DFT results

monoclinic AlAu (space group P2<sub>1</sub>/m, #11), Au vacancy, cell with β = 92° by r2SCAN + transition-state theory with r2SCAN vibrations (remark: this method missed its lab check on diffusion in compounds; a lower path may exist; the path runs obliquely to this direction) → log D<sub>defect</sub> (D in cm²/s, base 10) at 300 °C across (100) -12.7